Calculated properties

α-cristobalite SiO2(101) with 4.9 single silanols per nm², reaction O-Si(SiCl3)Cl2* + H2O2 → O-Si(SiCl3)Cl(OOH)* + HCl (co-reactant's ligand exchange; following O-H* + Si2Cl6 → O-Si(SiCl3)Cl2* + HCl; the grafted Si is bonded to one O of the surface; SiCl3 = trichlorosilyl), 1.63 nm² cell
functional: HSE06-D3(BJ)//r²SCAN+rVV10 with a CCSD(T) cluster correction
remark: r2SCAN+rVV10 missed its lab check on barriers
energy barrier relative to the adsorbed reactants: 1.02 eV
ΔE‡ relative to separated reactants: 0.42 eV
reverse activation energy relative to the adsorbed products: 0.84 eV
overall activation energy (maximum energy increase from any state to any later state, including desorption): 1.02 eV